DFT results

Calculations on the reaction N-H* + SiH2Cl2 → N-SiH2Cl* + HCl (first ligand exchange) on NH2/H-terminated AlN(10-10), with one NH2 per surface Al and one H per surface N (0.93 nm² cell) with transition-state theory on ωB97M-V//r²SCAN+rVV10 (remark: r2SCAN+rVV10 missed its lab check on barriers; a barrierless path may exist; a higher saddle may lie on the way; the saddle may be that of another motion) yield a base-10 logarithm of the per-site rate (s⁻¹, per free site) of barrier crossing from the gas at 1 Torr and 100 °C of -4.1, a base-10 logarithm of the per-site rate (s⁻¹, per free site) of barrier crossing from the gas at 1 Torr and 200 °C of -3.1, a base-10 logarithm of the per-site rate (s⁻¹, per free site) of barrier crossing from the gas at 1 Torr and 300 °C of -2.4, a base-10 logarithm of the per-site rate (s⁻¹, per free site) of barrier crossing from the gas at 1 Torr and 400 °C of -1.9, a lg(k/s⁻¹), adsorbed state → TS, at 100 °C of -2.9 and a lg(k/s⁻¹), adsorbed state → TS, at 200 °C of 0.6. With transition-state theory on HSE06-D3(BJ)//r²SCAN+rVV10, we obtain for the reaction PH3(g) → PH2* + H* (dissociative adsorption; PH2 goes to the Si atom and H to the Ge atom) at the two atoms of one dimer (bare Si and bare Ge) on clean 2×1 surface of pseudomorphic Si0.75Ge0.25(001) with the Si in-plane lattice parameter (in-plane strain −1.0%) (2.36 nm² cell) (remark: r2SCAN+rVV10 missed its lab check on barriers; one random arrangement of the alloy) a base-10 logarithm of the per-site rate (s⁻¹, per free site) of barrier crossing from the gas at 1 Torr and 600 °C of 4.4, a base-10 logarithm of the per-site rate (s⁻¹, per free site) of barrier crossing from the gas at 1 Torr and 800 °C of 4.1, a base-10 logarithm of the per-site rate (s⁻¹, per free site) of barrier crossing from the gas at 1 Torr and 1000 °C of 3.9, a lg(k/s⁻¹), adsorbed state → TS, at 400 °C of 5.6, a lg(k/s⁻¹), adsorbed state → TS, at 600 °C of 7.2 and a lg(k/s⁻¹), adsorbed state → TS, at 800 °C of 8.2. With transition-state theory on r²SCAN+rVV10, we obtain for the reaction O-AlMe(OiPr)* + H → O-Al(OiPr)(CH2)* + H2 (hydrogen abstraction by a radical; following O-H* + AlMe2(OiPr) → O-AlMe(OiPr)* + CH4; the grafted Al is bonded to one O and one OH of the surface) on hydroxylated α-cristobalite SiO2(101) with 4.9 single silanols per nm² (1.63 nm² cell) (remark: not checked against measurements) a base-10 logarithm of the per-site rate (s⁻¹, per free site) of barrier crossing from the gas at 1 Torr and 100 °C of 4.4, a base-10 logarithm of the per-site rate (s⁻¹, per free site) of barrier crossing from the gas at 1 Torr and 200 °C of 4.5, a base-10 logarithm of the per-site rate (s⁻¹, per free site) of barrier crossing from the gas at 1 Torr and 300 °C of 4.5 and a base-10 logarithm of the per-site rate (s⁻¹, per free site) of barrier crossing from the gas at 1 Torr and 400 °C of 4.5. With transition-state theory on r²SCAN+rVV10, we obtain for the reaction N-H* + Si2H6 → N-SiH3* + SiH4 (first ligand exchange) on (0001) surface of β-Si3N4 covered by 6.0 NH2 and 6.0 NH per nm² (1.50 nm² cell) (remark: this method missed its lab check on barriers) a base-10 logarithm of the per-site rate (s⁻¹, per free site) of barrier crossing from the gas at 1 Torr and 100 °C of -11.6, a base-10 logarithm of the per-site rate (s⁻¹, per free site) of barrier crossing from the gas at 1 Torr and 200 °C of -8.8, a base-10 logarithm of the per-site rate (s⁻¹, per free site) of barrier crossing from the gas at 1 Torr and 300 °C of -6.9, a base-10 logarithm of the per-site rate (s⁻¹, per free site) of barrier crossing from the gas at 1 Torr and 400 °C of -5.6, a lg(k/s⁻¹), adsorbed state → TS, at 100 °C of -4.5 and a lg(k/s⁻¹), adsorbed state → TS, at 200 °C of -0.9. With transition-state theory on r²SCAN+rVV10, we obtain for the ligand transfer F* + SiCl2(CH3)2 → Cl* + SiFCl(CH3)2, which hands Cl to a top Y atom (originally bonded to 8 F) on YF3(010) surface (1.66 nm² cell) (remark: this method missed its lab check on barriers; a higher saddle may lie on the way; the saddle covers only a later part of the step) a log10 of the rate per empty site in s⁻¹ for gas-phase reactant at 1 Torr crossing the barrier at 150 °C of 0.0, a log10 of the rate per empty site in s⁻¹ for gas-phase reactant at 1 Torr crossing the barrier at 250 °C of 0.1, a log10 of the rate per empty site in s⁻¹ for gas-phase reactant at 1 Torr crossing the barrier at 350 °C of 0.2, a log10 of the rate coefficient in s⁻¹ for crossing the activation barrier from the adsorbed state, 150 °C of 5.2, a log10 of the rate coefficient in s⁻¹ for crossing the activation barrier from the adsorbed state, 250 °C of 6.5 and a log10 of the rate coefficient in s⁻¹ for crossing the activation barrier from the adsorbed state, 350 °C of 7.4. With transition-state theory on r²SCAN+rVV10, we obtain for the reaction SiH4(g) + Cl* → SiH3* + HCl(g) (exchange with a surface group; the two bonds swap partners) at a surface Si atom on Cl-covered Si(001)-2×1 (2.36 nm² cell) (remark: not checked against measurements; other bonds change too) a base-10 logarithm of the per-site rate (s⁻¹, per free site) of barrier crossing from the gas at 1 Torr and 400 °C of -10.6, a base-10 logarithm of the per-site rate (s⁻¹, per free site) of barrier crossing from the gas at 1 Torr and 600 °C of -7.4, a base-10 logarithm of the per-site rate (s⁻¹, per free site) of barrier crossing from the gas at 1 Torr and 800 °C of -5.3 and a base-10 logarithm of the per-site rate (s⁻¹, per free site) of barrier crossing from the gas at 1 Torr and 1000 °C of -3.9. Calculations on the reaction SnH4(g) + H* → SnH3* + H2(g) (exchange with a surface group; the two bonds swap partners) at a surface Ge atom next to Si on H/Si(001)-(2×1) (2.36 nm² cell) with transition-state theory on rev-vdW-DF2//r²SCAN+rVV10 (remark: not checked against measurements) yield a base-10 logarithm of the per-site rate (s⁻¹, per free site) of barrier crossing from the gas at 1 Torr and 400 °C of -8.1, a base-10 logarithm of the per-site rate (s⁻¹, per free site) of barrier crossing from the gas at 1 Torr and 600 °C of -5.5, a base-10 logarithm of the per-site rate (s⁻¹, per free site) of barrier crossing from the gas at 1 Torr and 800 °C of -3.8, a base-10 logarithm of the per-site rate (s⁻¹, per free site) of barrier crossing from the gas at 1 Torr and 1000 °C of -2.6 and a lg(k/s⁻¹), adsorbed state → TS, at 400 °C of 0.3. Calculations on the etch step (*C)3SiH + H2O(g) → (*C)3Si(OH) + H2(g) (H2O replacing H) on 4H-SiC(0001), with one H on each top Si atom (0.98 nm² cell) with transition-state theory on HSE06-D3(BJ)//r²SCAN+rVV10 (remark: r2SCAN+rVV10 missed its lab check on barriers; on the hexagonally stacked one of this polytype's two terraces) yield a log10 reaction rate (s⁻¹ per free site, from gas, 1 Torr, 25 °C) of -23.0, a log10 reaction rate (s⁻¹ per free site, from gas, 1 Torr, 250 °C) of -12.2, a log10 reaction rate (s⁻¹ per free site, from gas, 1 Torr, 600 °C) of -6.3 and a log₁₀[k(25 °C)/s⁻¹] for reaction from the adsorbed complex of -17.2. With transition-state theory on RPBE//r²SCAN+rVV10, we obtain for the reaction GeH4(g) → GeH3* + H* (dissociative adsorption; GeH3 goes to the P atom and H to the Si atom) at the two atoms of one dimer (bare Si and bare P) on clean Si(001)-2x1 (2.36 nm² cell) (remark: r2SCAN+rVV10 missed its lab check on barriers) a base-10 logarithm of the per-site rate (s⁻¹, per free site) of barrier crossing from the gas at 1 Torr and 400 °C of -1.5, a base-10 logarithm of the per-site rate (s⁻¹, per free site) of barrier crossing from the gas at 1 Torr and 600 °C of -0.4, a base-10 logarithm of the per-site rate (s⁻¹, per free site) of barrier crossing from the gas at 1 Torr and 800 °C of 0.3 and a base-10 logarithm of the per-site rate (s⁻¹, per free site) of barrier crossing from the gas at 1 Torr and 1000 °C of 0.8. Calculations on the ligand transfer O* + SOCl2 → O-SOCl* + Cl*, which hands Cl to a top W atom (originally bonded to 5 O) on clean (001)-oriented slab of monoclinic WO3 (1.08 nm² cell) with transition-state theory on RPBE//r²SCAN+rVV10 (remark: not checked against measurements) yield a log10 of the rate per empty site in s⁻¹ for gas-phase reactant at 1 Torr crossing the barrier at 150 °C of -16.2, a log10 of the rate per empty site in s⁻¹ for gas-phase reactant at 1 Torr crossing the barrier at 250 °C of -13.1 and a log10 of the rate per empty site in s⁻¹ for gas-phase reactant at 1 Torr crossing the barrier at 350 °C of -10.9. Calculations on the reaction OH* + EtSH → SEt* + H2O (surface group's replacement) on hydroxylated anatase TiO2(001), with 4.7 terminal OH per nm² (1.28 nm² cell) with transition-state theory on rev-vdW-DF2//r²SCAN+rVV10 (remark: not checked against measurements; the barrier may be largely the molecule's release from another site; the products lie above the transition state) yield a base-10 logarithm of the per-site rate (s⁻¹, per free site) of barrier crossing from the gas at 1 Torr and 100 °C of -2.7, a base-10 logarithm of the per-site rate (s⁻¹, per free site) of barrier crossing from the gas at 1 Torr and 200 °C of -2.0, a base-10 logarithm of the per-site rate (s⁻¹, per free site) of barrier crossing from the gas at 1 Torr and 300 °C of -1.5, a base-10 logarithm of the per-site rate (s⁻¹, per free site) of barrier crossing from the gas at 1 Torr and 400 °C of -1.1, a lg(k/s⁻¹), adsorbed state → TS, at 100 °C of 2.7 and a lg(k/s⁻¹), adsorbed state → TS, at 200 °C of 4.8. With transition-state theory on r²SCAN+rVV10, we obtain for the reaction (O)2Hf(C5H5)(NMe2)* + H2O → (O)2Hf(C5H5)(OH)* + HNMe2 (co-reactant's ligand exchange; following O-H* + HfCp(NMe2)3 → O-Hf(C5H5)(NMe2)2* + HNMe2 and then O-H* + O-Hf(C5H5)(NMe2)2* → (O)2Hf(C5H5)(NMe2)* + HNMe2; the grafted Hf is bonded to three O of the surface) on monoclinic HfO2(-111) ALD starting surface with 2.3 terminal hydroxyls and 2.3 bridging hydroxyls (OH) per nm² (1.31 nm² cell) (remark: this method missed its lab check on barriers; the barrier may be largely the molecule's release from another site) a base-10 logarithm of the per-site rate (s⁻¹, per free site) of barrier crossing from the gas at 1 Torr and 400 °C of 5.0, a lg(k/s⁻¹), adsorbed state → TS, at 100 °C of 1.7, a lg(k/s⁻¹), adsorbed state → TS, at 200 °C of 4.2, a lg(k/s⁻¹), adsorbed state → TS, at 300 °C of 5.7 and a lg(k/s⁻¹), adsorbed state → TS, at 400 °C of 6.9. Calculations on the reaction O-Ti(NMe2)3* + H2O → O-Ti(NMe2)2(OH)* + HNMe2 (co-reactant's ligand exchange; following O-H* + Ti(NMe2)4 → O-Ti(NMe2)3* + HNMe2; the grafted Ti is bonded to two O of the surface) on amorphous InGaZnO4 with a surface OH concentration of 6.9 per nm² (1.16 nm² cell) with transition-state theory on r²SCAN+rVV10 (remark: this method missed its lab check on barriers; a higher saddle may lie on the way; one patch of a glass that a learned potential made; the products lie above the transition state) yield a base-10 logarithm of the per-site rate (s⁻¹, per free site) of barrier crossing from the gas at 1 Torr and 200 °C of 4.6, a base-10 logarithm of the per-site rate (s⁻¹, per free site) of barrier crossing from the gas at 1 Torr and 300 °C of 4.0, a base-10 logarithm of the per-site rate (s⁻¹, per free site) of barrier crossing from the gas at 1 Torr and 400 °C of 3.7, a lg(k/s⁻¹), adsorbed state → TS, at 100 °C of 3.4, a lg(k/s⁻¹), adsorbed state → TS, at 200 °C of 5.3 and a lg(k/s⁻¹), adsorbed state → TS, at 300 °C of 6.5. With transition-state theory on r²SCAN+rVV10, we obtain for the reaction PH3(g) + H* → PH2* + H2(g) (exchange with a surface group; the molecule's H atom bonds to the surface group's H atom, and the rest of the molecule stays on the surface) at a surface P atom on H-capped GaP(001)-2×2 (one H on each dimer, 1.18 nm² cell) (remark: not checked against measurements) a base-10 logarithm of the per-site rate (s⁻¹, per free site) of barrier crossing from the gas at 1 Torr and 400 °C of -10.0, a base-10 logarithm of the per-site rate (s⁻¹, per free site) of barrier crossing from the gas at 1 Torr and 550 °C of -7.7, a base-10 logarithm of the per-site rate (s⁻¹, per free site) of barrier crossing from the gas at 1 Torr and 700 °C of -6.1, a lg(k/s⁻¹), adsorbed state → TS, at 400 °C of -2.7, a lg(k/s⁻¹), adsorbed state → TS, at 550 °C of -0.1 and a lg(k/s⁻¹), adsorbed state → TS, at 700 °C of 1.6. Calculations on the reaction SiCl2(g) + H* → SiHCl2* (insertion in a surface bond) at a surface Ge atom on H-terminated Ge(110) (1.36 nm² cell) with transition-state theory on HSE06-D3(BJ)//r²SCAN+rVV10 (remark: not checked against measurements) yield a base-10 logarithm of the per-site rate (s⁻¹, per free site) of barrier crossing from the gas at 1 Torr and 300 °C of 1.6, a base-10 logarithm of the per-site rate (s⁻¹, per free site) of barrier crossing from the gas at 1 Torr and 400 °C of 1.6, a base-10 logarithm of the per-site rate (s⁻¹, per free site) of barrier crossing from the gas at 1 Torr and 500 °C of 1.6, a lg(k/s⁻¹), adsorbed state → TS, at 300 °C of 6.6, a lg(k/s⁻¹), adsorbed state → TS, at 400 °C of 7.5 and a lg(k/s⁻¹), adsorbed state → TS, at 500 °C of 8.1. With transition-state theory on rev-vdW-DF2//r²SCAN+rVV10, we obtain for the reaction In(CH3)3(g) → In(CH3)2* + CH3* (dissociative adsorption; In(CH3)2 goes to the N atom and CH3 to the Ga atom) at two bonded surface atoms (bare Ga and bare N) on adsorbate-free GaN(11-20) (1.14 nm² cell) (remark: r2SCAN+rVV10 missed its lab check on barriers; a lower path may exist) a base-10 logarithm of the per-site rate (s⁻¹, per free site) of barrier crossing from the gas at 1 Torr and 1100 °C of 3.9, a lg(k/s⁻¹), adsorbed state → TS, at 700 °C of 11.4, a lg(k/s⁻¹), adsorbed state → TS, at 900 °C of 11.7 and a lg(k/s⁻¹), adsorbed state → TS, at 1100 °C of 12.0. With transition-state theory on rev-vdW-DF2//r²SCAN+rVV10, we obtain for the etch step *ZrF4 + HF(g) → *ZrF4-F + H (on 1 O) (HF splitting its H-F bond) on fluorinated monoclinic ZrO2(-111), with 18.0 F per nm² (at a site with one Zr that starts bonded to O at 1.97, O at 1.99, O at 2.24, F at 2.02, F at 2.07, F at 2.16 and F at 2.36 Å, 1.33 nm² cell) (remark: not checked against measurements; the surface is metastable, as it has a lower form) a log10 reaction rate (s⁻¹ per free site, from gas, 1 Torr, 25 °C) of -7.4, a log10 reaction rate (s⁻¹ per free site, from gas, 1 Torr, 250 °C) of -3.3, a log10 reaction rate (s⁻¹ per free site, from gas, 1 Torr, 600 °C) of -1.1, a log₁₀[k(25 °C)/s⁻¹] for reaction from the adsorbed complex of -6.8, a log₁₀[k(250 °C)/s⁻¹] for reaction from the adsorbed complex of 1.6 and a log₁₀[k(600 °C)/s⁻¹] for reaction from the adsorbed complex of 6.0. Calculations on the etch step NF3(g) → F (on 2 Cu) + NF2 (on 2 Cu) (NF3 breaking its N-F bond) on (110)-oriented copper with a clean surface (1.08 nm² cell) with transition-state theory on r²SCAN+rVV10 (remark: not checked against measurements) yield a log10 of the rate per empty site in s⁻¹ for gas-phase reactant at 1 Torr crossing the barrier at 600 °C of 4.1. With transition-state theory on r²SCAN+rVV10, we obtain for the etch step NF3(g) → F (on 1 Al) + 2 F (each on 2 Al) + N (on 2 Al and 2 Ni) (NF3 breaking its N-F bond) on NiAl(110) at zero adsorbate coverage (0.92 nm² cell) (remark: not checked against measurements) a log10 of the rate per empty site in s⁻¹ for gas-phase reactant at 1 Torr crossing the barrier at 25 °C of 0.7, a log10 of the rate per empty site in s⁻¹ for gas-phase reactant at 1 Torr crossing the barrier at 250 °C of 1.3, a log10 of the rate per empty site in s⁻¹ for gas-phase reactant at 1 Torr crossing the barrier at 600 °C of 1.9, a log10 of the rate coefficient in s⁻¹ for crossing the activation barrier from the adsorbed state, 25 °C of 8.8 and a log10 of the rate coefficient in s⁻¹ for crossing the activation barrier from the adsorbed state, 250 °C of 10.0.